DFT results

Formula	Symmetry	Case	Method	Calculated band gap [eV]
Sb2Se2Te	R-3m	-	DFT-LDA	0.00
Sc2InAlO6	R3	at 4 GPa	HSE03	5.45
ZrSn3Se8	R-3m	keeping the ZrSn3S8 lattice	DFT-LDA	0.00
InGaAlP3	P3m1	-	mBJ	2.00